Relaxed structures from a DFT study of Bi on B's site in BAs (F-43m)

They can include metastable forms and reference structures, such as a clean host or a free molecule. Learned potentials proposed many of the starting structures, and made any amorphous part.

A periodic cell (As108B107Bi), relaxed in HSE06:
216
Lattice="0 14.3535 0 -14.3535 0 0 0 0 14.3535" pbc="T T T"
B -9.566 0.002 -0.001
B -4.795 0.006 0.003
B -7.18 2.398 0.002
B -11.906 2.459 0.011
B -2.465 2.468 0.016
B -9.544 4.813 0
B -4.814 4.816 0.005
B -0.003 4.797 0.003
B -11.959 7.18 0.001
B -7.17 7.172 0
B -2.396 7.182 0.002
B -9.517 9.519 0.007
B -4.811 9.546 0
B 0.001 9.568 -0.001
B -11.875 11.877 0.016
B -2.457 11.909 0.011
B -7.177 11.961 0.001
As -8.373 1.2 1.198
As -3.608 1.206 1.204
As -10.724 3.637 1.201
As -5.989 3.599 1.199
As -1.204 3.61 1.204
As -13.157 5.989 1.2
As -8.363 5.995 1.198
As -3.596 5.992 1.199
As -10.758 8.369 1.198
As -5.993 8.365 1.198
As -1.198 8.375 1.198
As -3.635 10.726 1.201
As -13.16 10.764 1.199
As -8.367 10.76 1.198
As -10.762 13.162 1.199
As -5.987 13.159 1.2
As -12.958 1.439 1.437
As -1.437 12.961 1.437
B -7.18 0.004 2.396
B -9.56 2.401 2.399
B -4.796 2.402 2.4
B -11.959 4.801 2.401
B -7.179 4.792 2.397
B -2.4 4.798 2.4
B -9.568 7.179 2.397
B -4.79 7.181 2.397
B -0.002 7.182 2.396
B -11.961 9.569 2.394
B -7.177 9.57 2.397
B -2.399 9.562 2.399
B -9.567 11.964 2.394
B -4.798 11.961 2.401
B -11.906 0.013 2.457
B -2.466 0.018 2.466
B -0.016 2.468 2.466
B -0.011 11.909 2.457
As -10.724 1.203 3.635
As -5.989 1.202 3.596
As -1.204 1.206 3.608
As -13.161 3.64 3.637
As -8.37 3.597 3.595
As -3.593 3.595 3.593
As -10.762 5.989 3.595
As -5.983 5.985 3.592
As -1.199 5.992 3.596
As -13.156 8.372 3.594
As -8.374 8.376 3.591
As -3.595 8.372 3.595
As -1.201 10.726 3.635
As -10.766 10.769 3.588
As -5.987 10.764 3.595
As -13.161 13.163 3.599
As -8.37 13.159 3.594
As -3.637 13.163 3.637
B -9.544 0.002 4.811
B -4.814 0.007 4.814
B -0.003 0.006 4.795
B -11.959 2.403 4.798
B -7.179 2.399 4.79
B -2.4 2.402 4.796
B -9.569 4.79 4.787
B -4.788 4.79 4.788
B -0.005 4.816 4.814
B -11.96 7.18 4.788
B -7.178 7.181 4.787
B -2.397 7.181 4.79
B 0 9.546 4.811
B -9.569 9.571 4.784
B -4.787 9.572 4.787
B -11.961 11.963 4.788
B -7.178 11.962 4.788
B -2.4 11.961 4.798
As -13.157 1.202 5.987
As -8.363 1.2 5.993
As -3.596 1.202 5.99
As -10.762 3.598 5.987
As -5.983 3.594 5.983
As -1.199 3.599 5.99
As -13.157 5.992 5.99
As -8.373 5.985 5.982
As -3.592 5.985 5.983
As -10.763 8.375 5.978
As -5.982 8.375 5.982
As -1.198 8.365 5.993
As -13.157 10.763 5.985
As -8.372 10.765 5.978
As -3.595 10.764 5.987
As -10.761 13.159 5.985
As -5.99 13.159 5.99
As -1.2 13.159 5.987
B -11.959 0.004 7.177
B -7.17 0.002 7.17
B -2.396 0.004 7.18
B -9.568 2.4 7.177
B -4.79 2.399 7.179
B -0.002 2.398 7.18
B -11.96 4.79 7.178
B -7.178 4.789 7.179
B -2.397 4.792 7.179
B -9.569 7.179 7.177
B -4.787 7.181 7.179
B 0 7.172 7.17
B -11.958 9.564 7.172
B -7.177 9.571 7.177
B -2.397 9.57 7.177
B -9.562 11.96 7.172
B -4.788 11.962 7.178
B -0.001 11.962 7.177
As -13.156 8.351 8.349
As -8.349 13.158 8.349
As -10.758 1.2 8.367
As -5.993 1.2 8.363
As -1.198 1.2 8.373
As -13.156 3.596 8.37
As -8.374 3.593 8.374
As -3.595 3.597 8.37
As -10.763 5.98 8.372
As -5.982 5.985 8.373
As -1.198 5.995 8.363
As -8.372 8.374 8.372
As -3.59 8.376 8.374
As -10.758 10.761 8.36
As -5.978 10.765 8.372
As -1.198 10.76 8.367
As -13.154 13.156 8.368
As -3.594 13.159 8.37
B -9.517 0.009 9.517
B -4.811 0.002 9.544
B 0 4.813 9.544
B -0.007 9.519 9.517
B -11.952 11.954 9.547
B 0.001 0.002 9.566
B -11.961 2.397 9.567
B -7.177 2.4 9.568
B -2.399 2.401 9.56
B -9.569 4.786 9.569
B -4.787 4.79 9.569
B -11.958 7.174 9.562
B -7.177 7.179 9.569
B -2.397 7.179 9.568
B -9.567 9.569 9.567
B -4.784 9.571 9.569
B -7.172 11.96 9.562
B -2.394 11.964 9.567
As -3.634 1.203 10.724
As -1.201 3.637 10.724
As -13.162 10.694 10.691
As -10.691 13.164 10.691
As -13.16 1.201 10.762
As -8.367 1.2 10.758
As -10.766 3.59 10.766
As -5.987 3.598 10.762
As -13.157 5.987 10.761
As -8.372 5.98 10.763
As -3.595 5.989 10.762
As -10.758 8.362 10.758
As -5.978 8.375 10.763
As -1.198 8.369 10.758
As -8.36 10.761 10.759
As -3.588 10.769 10.766
As -5.985 13.159 10.761
As -1.199 13.162 10.762
B -11.875 0.018 11.875
B -2.457 0.013 11.906
B -0.011 2.459 11.906
B -0.016 11.877 11.875
B -7.177 0.004 11.959
B -9.567 2.397 11.962
B -4.798 2.403 11.959
B -11.961 4.79 11.961
B -7.178 4.79 11.96
B -2.4 4.801 11.959
B -9.562 7.174 11.958
B -4.788 7.18 11.96
B -0.001 7.179 11.959
B -11.952 9.549 11.952
B -7.172 9.564 11.958
B -2.394 9.569 11.961
B -9.546 11.954 11.952
B -4.788 11.963 11.961
As -12.644 12.646 12.644
As -1.436 1.438 12.959
As -10.762 1.201 13.16
As -5.987 1.202 13.157
As -13.161 3.601 13.161
As -8.37 3.596 13.156
As -3.637 3.639 13.161
As -10.761 5.987 13.157
As -5.99 5.992 13.157
As -1.2 5.989 13.157
As -13.154 8.371 13.154
As -8.349 8.351 13.156
As -3.594 8.372 13.156
As -10.691 10.694 13.162
As -5.985 10.763 13.157
As -1.199 10.764 13.16
As -8.368 13.157 13.154
As -3.599 13.163 13.161
Bi -14.193 14.196 14.194

A periodic cell (As108B107Bi, charge +1, net moment 1 μB), relaxed in HSE06:
216
Lattice="0 14.3535 0 -14.3535 0 0 0 0 14.3535" pbc="T T T"
B -9.558 0 0
B -4.795 0 0
Bi 0 0 0
B -7.177 2.396 0
B -2.466 2.466 0.005
B -4.817 4.817 0.004
B 0 4.795 0
B -11.958 7.177 0
B -7.177 7.177 0
B -2.396 7.177 0
B -9.537 9.537 0.004
B 0 9.558 0
B -11.887 11.887 0.005
B -7.177 11.958 0
As -8.367 1.199 1.199
As -3.604 1.197 1.197
As -10.711 3.643 1.199
As -5.987 3.595 1.198
As -1.197 3.604 1.197
As -13.155 5.987 1.199
As -8.359 5.994 1.198
As -3.595 5.987 1.198
As -10.759 8.367 1.198
As -5.994 8.359 1.198
As -1.199 8.367 1.199
As -13.157 10.75 1.197
As -3.643 10.711 1.199
As -8.367 10.759 1.198
As -10.75 13.157 1.197
As -5.987 13.155 1.199
As -12.88 1.474 1.473
As -1.474 12.88 1.473
B -7.177 0 2.396
B -9.554 2.399 2.399
B -4.791 2.397 2.397
B -11.955 4.8 2.399
B -7.176 4.789 2.396
B -2.397 4.791 2.397
B -9.564 7.178 2.396
B -4.789 7.176 2.396
B 0 7.177 2.396
B -11.957 9.563 2.397
B -7.178 9.564 2.396
B -2.399 9.554 2.399
B -9.563 11.957 2.397
B -4.8 11.955 2.399
B -2.466 0.006 2.466
B -0.005 2.466 2.466
B -14.348 11.887 2.466
B -11.887 14.348 2.466
As -10.711 1.199 3.643
As -5.987 1.198 3.595
As -1.197 1.197 3.604
As -13.154 3.643 3.643
As -8.365 3.595 3.595
As -3.59 3.59 3.59
As -10.758 5.988 3.595
As -5.981 5.981 3.592
As -1.198 5.987 3.595
As -13.155 8.367 3.595
As -8.373 8.373 3.592
As -3.595 8.365 3.595
As -1.199 10.711 3.643
As -10.764 10.764 3.59
As -5.988 10.758 3.595
As -13.157 13.157 3.604
As -8.367 13.155 3.595
As -3.643 13.154 3.643
B -4.817 0.004 4.817
B 0 0 4.795
B -11.955 2.399 4.8
B -7.176 2.396 4.789
B -2.397 2.397 4.791
B -9.567 4.787 4.787
B -4.786 4.786 4.786
B -0.004 4.817 4.817
B -11.957 7.178 4.789
B -7.177 7.177 4.786
B -2.396 7.176 4.789
B -14.35 9.537 4.817
B -9.568 9.568 4.786
B -4.787 9.567 4.787
B -11.957 11.957 4.791
B -7.178 11.957 4.789
B -2.399 11.955 4.8
B -9.537 14.349 4.817
As -13.155 1.199 5.986
As -8.359 1.198 5.994
As -3.595 1.198 5.987
As -10.758 3.595 5.988
As -5.981 3.592 5.981
As -1.198 3.595 5.987
As -13.155 5.994 5.994
As -8.371 5.982 5.982
As -3.592 5.981 5.981
As -10.762 8.373 5.981
As -5.982 8.371 5.982
As -1.198 8.359 5.994
As -13.155 10.759 5.987
As -8.373 10.762 5.981
As -3.595 10.758 5.988
As -10.759 13.155 5.987
As -5.994 13.155 5.994
As -1.199 13.155 5.986
B -11.958 0 7.177
B -7.177 0 7.177
B -2.396 0 7.177
B -9.564 2.396 7.178
B -4.789 2.396 7.176
B 0 2.396 7.177
B -11.957 4.789 7.178
B -7.177 4.786 7.177
B -2.396 4.789 7.176
B -9.567 7.177 7.177
B -4.786 7.177 7.177
B 0 7.177 7.177
B -11.957 9.564 7.176
B -7.177 9.567 7.177
B -2.396 9.564 7.178
B -9.564 11.957 7.176
B -4.789 11.957 7.178
B 0 11.958 7.177
As -10.759 1.198 8.367
As -5.994 1.198 8.359
As -1.199 1.199 8.367
As -13.155 3.595 8.367
As -8.373 3.592 8.373
As -3.595 3.595 8.365
As -10.762 5.981 8.373
As -5.982 5.982 8.371
As -1.198 5.994 8.359
As -13.155 8.359 8.359
As -8.371 8.371 8.371
As -3.592 8.373 8.373
As -10.758 10.758 8.365
As -5.981 10.762 8.373
As -1.198 10.759 8.367
As -13.155 13.155 8.367
As -8.359 13.155 8.359
As -3.595 13.155 8.367
B -9.537 0.004 9.537
B -14.349 4.817 9.537
B -0.004 9.537 9.537
B -4.817 14.349 9.537
B 0 0 9.558
B -11.957 2.397 9.563
B -7.178 2.396 9.564
B -2.399 2.399 9.554
B -9.568 4.786 9.568
B -4.787 4.787 9.566
B -11.957 7.176 9.564
B -7.177 7.177 9.567
B -2.396 7.178 9.564
B -9.567 9.567 9.566
B -4.786 9.568 9.568
B -11.955 11.955 9.554
B -7.176 11.957 9.564
B -2.397 11.957 9.563
As -13.157 1.197 10.749
As -3.643 1.199 10.711
As -1.199 3.643 10.711
As -13.154 10.711 10.711
As -10.711 13.154 10.711
As -1.197 13.157 10.75
As -8.367 1.198 10.759
As -10.764 3.59 10.763
As -5.988 3.595 10.758
As -13.155 5.987 10.759
As -8.373 5.981 10.762
As -3.595 5.988 10.758
As -10.758 8.365 10.758
As -5.981 8.373 10.762
As -1.198 8.367 10.759
As -8.365 10.758 10.758
As -3.59 10.764 10.764
As -5.987 13.155 10.759
B -11.887 0.006 11.887
B -14.348 2.466 11.887
B -0.005 11.887 11.887
B -2.466 14.348 11.887
B -7.177 0 11.957
B -9.563 2.397 11.957
B -4.8 2.399 11.955
B -11.957 4.791 11.957
B -7.178 4.789 11.957
B -2.399 4.8 11.955
B -9.564 7.176 11.957
B -4.789 7.178 11.957
B 0 7.177 11.957
B -11.955 9.554 11.955
B -7.176 9.564 11.957
B -2.397 9.563 11.957
B -9.554 11.955 11.955
B -4.791 11.957 11.957
As -1.473 1.474 12.88
As -12.88 12.88 12.88
As -10.75 1.197 13.156
As -5.986 1.199 13.155
As -13.157 3.604 13.156
As -8.367 3.595 13.155
As -3.643 3.643 13.154
As -10.759 5.987 13.155
As -5.994 5.994 13.155
As -1.199 5.987 13.154
As -13.155 8.367 13.154
As -8.359 8.359 13.155
As -3.595 8.367 13.155
As -10.711 10.711 13.154
As -1.197 10.75 13.156
As -5.987 10.759 13.155
As -8.367 13.155 13.154
As -3.604 13.157 13.156
B -11.887 2.466 14.348
B -9.537 4.817 14.349
B -4.817 9.537 14.349
B -2.466 11.887 14.348

A periodic cell (As108B107Bi, charge +2), relaxed in HSE06:
216
Lattice="0 14.3535 0 -14.3535 0 0 0 0 14.3535" pbc="T T T"
B -9.554 0 0
B -4.8 0 0
Bi 0 0 0
B -7.177 2.397 0
B -2.465 2.465 0.01
B -4.814 4.814 0.006
B 0 4.8 0
B -11.957 7.177 0
B -7.177 7.177 0
B -2.397 7.177 0
B -9.54 9.539 0.006
B 0 9.554 0
B -11.889 11.888 0.01
B -7.177 11.956 0
As -8.365 1.199 1.2
As -3.611 1.196 1.196
As -10.711 3.642 1.203
As -5.987 3.595 1.199
As -1.196 3.611 1.196
As -13.154 5.988 1.2
As -8.361 5.993 1.199
As -3.595 5.987 1.199
As -10.759 8.366 1.199
As -5.993 8.36 1.199
As -1.2 8.365 1.2
As -13.158 10.743 1.196
As -3.643 10.711 1.203
As -8.367 10.759 1.199
As -10.743 13.157 1.196
As -5.989 13.154 1.2
As -12.905 1.449 1.449
As -1.449 12.904 1.449
B -7.177 0 2.397
B -9.552 2.399 2.399
B -4.792 2.398 2.399
B -11.954 4.801 2.399
B -7.176 4.789 2.397
B -2.399 4.791 2.399
B -9.564 7.178 2.397
B -4.79 7.175 2.397
B 0 7.177 2.397
B -11.955 9.562 2.399
B -7.178 9.564 2.397
B -2.399 9.552 2.399
B -9.562 11.955 2.399
B -4.802 11.954 2.399
B -2.465 0.01 2.465
B -0.01 2.465 2.465
B -14.343 11.888 2.465
B -11.889 14.343 2.465
As -10.711 1.203 3.643
As -5.987 1.198 3.595
As -1.196 1.196 3.611
As -13.151 3.642 3.643
As -8.365 3.596 3.596
As -3.591 3.591 3.591
As -10.757 5.989 3.596
As -5.981 5.981 3.592
As -1.199 5.987 3.595
As -13.155 8.366 3.595
As -8.372 8.372 3.592
As -3.596 8.364 3.596
As -1.203 10.711 3.643
As -10.763 10.762 3.591
As -5.989 10.757 3.596
As -13.158 13.157 3.611
As -8.367 13.155 3.595
As -3.643 13.15 3.643
B -4.814 0.006 4.814
B 0 0 4.8
B -11.954 2.399 4.802
B -7.176 2.396 4.79
B -2.399 2.398 4.792
B -9.566 4.788 4.788
B -4.787 4.786 4.787
B -0.006 4.814 4.814
B -11.957 7.178 4.79
B -7.177 7.177 4.787
B -2.397 7.175 4.79
B -14.347 9.539 4.814
B -9.567 9.567 4.787
B -4.788 9.566 4.788
B -11.955 11.955 4.792
B -7.178 11.957 4.79
B -2.399 11.954 4.802
B -9.54 14.347 4.814
As -13.154 1.199 5.989
As -8.361 1.199 5.993
As -3.595 1.198 5.987
As -10.757 3.596 5.989
As -5.981 3.592 5.981
As -1.199 3.595 5.987
As -13.155 5.993 5.993
As -8.371 5.982 5.983
As -3.592 5.981 5.981
As -10.761 8.372 5.981
As -5.983 8.371 5.983
As -1.199 8.36 5.993
As -13.155 10.759 5.987
As -8.372 10.761 5.981
As -3.596 10.757 5.989
As -10.759 13.155 5.987
As -5.993 13.154 5.993
As -1.2 13.154 5.989
B -11.957 0 7.177
B -7.177 0 7.177
B -2.397 0 7.177
B -9.564 2.396 7.178
B -4.79 2.396 7.176
B 0 2.397 7.177
B -11.957 4.789 7.178
B -7.177 4.786 7.177
B -2.397 4.789 7.176
B -9.567 7.177 7.177
B -4.787 7.177 7.177
B 0 7.177 7.177
B -11.957 9.564 7.176
B -7.177 9.567 7.177
B -2.397 9.564 7.178
B -9.564 11.957 7.176
B -4.79 11.957 7.178
B 0 11.956 7.177
As -10.759 1.198 8.367
As -5.993 1.199 8.361
As -1.2 1.199 8.365
As -13.155 3.595 8.367
As -8.372 3.592 8.372
As -3.596 3.596 8.365
As -10.761 5.981 8.372
As -5.983 5.982 8.371
As -1.199 5.993 8.361
As -13.155 8.36 8.361
As -8.371 8.371 8.371
As -3.592 8.372 8.372
As -10.757 10.757 8.365
As -5.981 10.761 8.372
As -1.199 10.759 8.367
As -13.154 13.154 8.365
As -8.361 13.154 8.361
As -3.595 13.155 8.367
B -9.54 0.006 9.54
B -14.347 4.814 9.54
B -0.006 9.539 9.54
B -4.814 14.347 9.54
B 0 0 9.554
B -11.955 2.398 9.562
B -7.178 2.396 9.564
B -2.399 2.399 9.552
B -9.567 4.786 9.567
B -4.788 4.788 9.566
B -11.957 7.175 9.564
B -7.177 7.177 9.567
B -2.397 7.178 9.564
B -9.566 9.566 9.566
B -4.787 9.567 9.567
B -11.954 11.954 9.552
B -7.176 11.957 9.564
B -2.399 11.955 9.562
As -13.158 1.196 10.743
As -3.643 1.203 10.711
As -1.203 3.642 10.711
As -13.151 10.711 10.711
As -10.711 13.15 10.711
As -1.196 13.157 10.743
As -8.367 1.198 10.759
As -10.763 3.591 10.763
As -5.989 3.596 10.757
As -13.155 5.987 10.759
As -8.372 5.981 10.761
As -3.596 5.989 10.757
As -10.757 8.364 10.757
As -5.981 8.372 10.761
As -1.199 8.366 10.759
As -8.365 10.757 10.757
As -3.591 10.762 10.763
As -5.987 13.155 10.759
B -11.889 0.01 11.889
B -14.343 2.465 11.889
B -0.01 11.888 11.889
B -2.465 14.343 11.889
B -7.177 0 11.957
B -9.562 2.398 11.955
B -4.802 2.399 11.954
B -11.955 4.791 11.955
B -7.178 4.789 11.957
B -2.399 4.801 11.954
B -9.564 7.175 11.957
B -4.79 7.178 11.957
B 0 7.177 11.957
B -11.955 9.552 11.954
B -7.176 9.564 11.957
B -2.399 9.562 11.955
B -9.552 11.954 11.954
B -4.792 11.955 11.955
As -1.449 1.449 12.905
As -12.905 12.904 12.905
As -10.743 1.196 13.158
As -5.989 1.199 13.154
As -13.158 3.611 13.158
As -8.367 3.595 13.155
As -3.643 3.642 13.151
As -10.759 5.987 13.155
As -5.993 5.993 13.155
As -1.2 5.988 13.154
As -13.154 8.365 13.154
As -8.361 8.36 13.155
As -3.595 8.366 13.155
As -10.711 10.711 13.151
As -1.196 10.743 13.158
As -5.987 10.759 13.155
As -8.365 13.154 13.154
As -3.611 13.157 13.158
B -11.889 2.465 14.343
B -9.54 4.814 14.347
B -4.814 9.539 14.347
B -2.465 11.888 14.343

A periodic cell (As108B107Bi, charge +2), relaxed in HSE06:
216
Lattice="0 14.3535 0 -14.3535 0 0 0 0 14.3535" pbc="T T T"
B -9.554 0 0
B -4.8 0 0
Bi 0 0 0
B -7.177 2.397 0
B -2.465 2.465 0.01
B -4.814 4.814 0.006
B 0 4.8 0
B -11.957 7.177 0
B -7.177 7.177 0
B -2.397 7.177 0
B -9.54 9.54 0.006
B 0 9.554 0
B -11.889 11.889 0.01
B -7.177 11.957 0
As -8.365 1.2 1.199
As -3.611 1.196 1.196
As -10.711 3.643 1.203
As -5.987 3.595 1.198
As -1.196 3.611 1.196
As -13.154 5.989 1.199
As -8.361 5.993 1.199
As -3.595 5.987 1.198
As -10.759 8.367 1.198
As -5.993 8.361 1.199
As -1.2 8.365 1.199
As -13.158 10.743 1.196
As -3.643 10.711 1.203
As -8.367 10.759 1.198
As -10.743 13.158 1.196
As -5.988 13.154 1.199
As -12.905 1.449 1.448
As -1.449 12.905 1.449
B -7.177 0 2.396
B -9.552 2.399 2.399
B -4.792 2.399 2.398
B -11.954 4.802 2.399
B -7.176 4.79 2.396
B -2.399 4.792 2.398
B -9.564 7.178 2.396
B -4.789 7.176 2.396
B 0 7.177 2.396
B -11.955 9.562 2.398
B -7.178 9.564 2.396
B -2.399 9.552 2.399
B -9.562 11.955 2.398
B -4.801 11.954 2.399
B -2.465 0.01 2.464
B -0.01 2.465 2.464
B -14.343 11.889 2.464
B -11.889 14.343 2.464
As -10.711 1.203 3.642
As -5.987 1.199 3.594
As -1.196 1.196 3.61
As -13.15 3.643 3.642
As -8.365 3.596 3.596
As -3.591 3.591 3.591
As -10.757 5.989 3.596
As -5.981 5.981 3.592
As -1.199 5.987 3.594
As -13.155 8.367 3.594
As -8.372 8.372 3.592
As -3.596 8.365 3.596
As -1.203 10.711 3.642
As -10.762 10.763 3.591
As -5.989 10.757 3.596
As -13.158 13.158 3.61
As -8.367 13.155 3.594
As -3.643 13.151 3.642
B -4.814 0.006 4.814
B 0 0 4.799
B -11.954 2.399 4.801
B -7.176 2.397 4.789
B -2.399 2.399 4.791
B -9.566 4.788 4.787
B -4.786 4.787 4.786
B -0.006 4.814 4.814
B -11.957 7.178 4.789
B -7.177 7.177 4.786
B -2.397 7.176 4.789
B -14.347 9.54 4.814
B -9.567 9.567 4.786
B -4.788 9.566 4.787
B -11.955 11.955 4.791
B -7.178 11.957 4.789
B -2.399 11.954 4.801
B -9.54 14.347 4.814
As -13.154 1.2 5.988
As -8.361 1.199 5.992
As -3.595 1.199 5.987
As -10.757 3.596 5.988
As -5.981 3.592 5.981
As -1.199 3.595 5.987
As -13.154 5.993 5.992
As -8.371 5.983 5.982
As -3.592 5.981 5.981
As -10.761 8.372 5.981
As -5.983 8.371 5.982
As -1.199 8.361 5.992
As -13.155 10.759 5.987
As -8.372 10.761 5.981
As -3.596 10.757 5.988
As -10.759 13.155 5.987
As -5.993 13.154 5.992
As -1.2 13.154 5.988
B -11.957 0 7.176
B -7.177 0 7.176
B -2.397 0 7.176
B -9.564 2.397 7.178
B -4.789 2.397 7.175
B 0 2.397 7.176
B -11.957 4.79 7.178
B -7.177 4.787 7.176
B -2.397 4.79 7.175
B -9.567 7.177 7.176
B -4.787 7.177 7.176
B 0 7.177 7.176
B -11.957 9.564 7.175
B -7.177 9.567 7.176
B -2.397 9.564 7.178
B -9.564 11.957 7.175
B -4.789 11.957 7.178
B 0 11.957 7.176
As -10.759 1.199 8.366
As -5.993 1.199 8.36
As -1.2 1.2 8.365
As -13.155 3.595 8.366
As -8.372 3.592 8.372
As -3.596 3.596 8.364
As -10.761 5.981 8.372
As -5.983 5.983 8.37
As -1.199 5.993 8.36
As -13.154 8.361 8.36
As -8.371 8.371 8.37
As -3.592 8.372 8.372
As -10.757 10.757 8.364
As -5.981 10.761 8.372
As -1.199 10.759 8.366
As -13.154 13.154 8.365
As -8.361 13.154 8.36
As -3.595 13.155 8.366
B -9.54 0.006 9.539
B -14.347 4.814 9.539
B -0.006 9.54 9.539
B -4.814 14.347 9.539
B 0 0 9.553
B -11.955 2.399 9.561
B -7.178 2.397 9.564
B -2.399 2.399 9.552
B -9.567 4.787 9.567
B -4.788 4.788 9.565
B -11.957 7.176 9.564
B -7.177 7.177 9.566
B -2.397 7.178 9.564
B -9.566 9.566 9.565
B -4.786 9.567 9.567
B -11.954 11.954 9.552
B -7.176 11.957 9.564
B -2.399 11.955 9.561
As -13.158 1.196 10.742
As -3.643 1.203 10.711
As -1.203 3.643 10.711
As -13.15 10.711 10.711
As -10.711 13.15 10.711
As -1.196 13.158 10.742
As -8.367 1.199 10.758
As -10.762 3.591 10.762
As -5.989 3.596 10.757
As -13.155 5.987 10.758
As -8.372 5.981 10.761
As -3.596 5.989 10.757
As -10.757 8.365 10.757
As -5.981 8.372 10.761
As -1.199 8.367 10.758
As -8.365 10.757 10.757
As -3.591 10.763 10.762
As -5.987 13.155 10.758
B -11.889 0.01 11.888
B -14.343 2.465 11.888
B -0.01 11.889 11.888
B -2.465 14.343 11.888
B -7.177 0 11.956
B -9.562 2.399 11.954
B -4.801 2.399 11.954
B -11.955 4.792 11.954
B -7.178 4.79 11.956
B -2.399 4.802 11.954
B -9.564 7.176 11.956
B -4.789 7.178 11.956
B 0 7.177 11.956
B -11.954 9.552 11.954
B -7.176 9.564 11.956
B -2.399 9.562 11.954
B -9.552 11.954 11.954
B -4.792 11.955 11.954
As -1.449 1.449 12.904
As -12.904 12.905 12.904
As -3.642 3.643 13.15
As -10.711 10.711 13.15
As -10.743 1.196 13.157
As -5.988 1.2 13.153
As -13.158 3.611 13.157
As -8.367 3.595 13.155
As -10.759 5.987 13.155
As -5.993 5.993 13.154
As -1.2 5.989 13.153
As -13.154 8.365 13.153
As -8.361 8.361 13.154
As -3.595 8.367 13.155
As -1.196 10.743 13.157
As -5.987 10.759 13.155
As -8.365 13.154 13.153
As -3.611 13.158 13.157
B -11.889 2.465 14.343
B -9.54 4.814 14.347
B -4.814 9.54 14.347
B -2.465 11.889 14.343
